Crystal; Symmetry; Case; Method; Result; lab value
TbCu4Au; F-43m; -; PBE; ΔE_f -0.35 eV per atom; -
Hf3GeO7; R3m; -; HSE06; computed band gap 4.44 eV; -
BaLaBr5; P21/m; -; r2SCAN+rVV10; computed band gap 3.19 eV; -
BaSrTh2O6; P21/m; compare: mixture; PBEsol against the same mixture; PBEsol energy relative to the mixture of competing phases 62 meV/atom; -
rubidium calcium chloride; Pnma; -; PBE; mean atomic volume 31.0 A^3/atom; -
MnFeF5; C2/c; -; r2SCAN+U; net magnetic moment μ 0.00 μ_B/atom; -
LaZn3P3; P63/mmc; -; HSE06; computed smallest direct gap 1.77 eV; -
Ca2HfSnO6; P21/m; -; PBE; net magnetic moment μ 0.00 μ_B/atom; -
Ti2N2ClF; P21/m; -; r2SCAN+rVV10; "volumetric mass density 3.33 g/cc; E_coh 5.79 eV per atom"; -
CoAsO4; Cmmm; non-spin-polarized; r2SCAN+U; "shear modulus 153 GPa; E 385 GPa"; -
Se2Br2·H2O; P-1; -; r2SCAN+D4; ΔE_f -0.46 eV per atom; -
Ca2CoReO6; P21/c; -; r2SCAN+U; mean atomic volume 11.6 A^3/atom; -
Ti2VB6; P6/mmm; -; PBE; net magnetic moment μ 0.00 μ_B/atom; -
Bi4Fe6O15; R3m; -; r2SCAN+rVV10; ΔE_f -1.46 eV per atom; -
β-silver(I) molybdate; -; -; r²SCAN; ΔE_f -1.31 eV per atom; formation enthalpy -840.6 kJ/mol (298.15 K)
Rb3SeBr; R-3m; -; r²SCAN; net magnetic moment μ 0.00 μ_B/atom; -